First-principles data

Formula & Space group & Method & Result \\
\hline
BaSrZnGa & R3m & r²SCAN+rVV10 & imaginary part of the dielectric constant due to interband transitions at 0.5 eV 44; imaginary part of the dielectric constant due to interband transitions at 0.75 eV 40; imaginary part of the dielectric constant due to interband transitions at 1 eV 27; imaginary part of the dielectric constant due to interband transitions at 1.25 eV 27; imaginary part of the dielectric constant due to interband transitions at 1.5 eV 19; imaginary part of the dielectric constant due to interband transitions at 2 eV 11 \\
Ca$_{2}$NiIr$_{3}$ & R-3m & r²SCAN & imaginary part of the dielectric constant due to interband transitions at 3 eV 11; imaginary part of the dielectric constant due to interband transitions at 5 eV 5.5 \\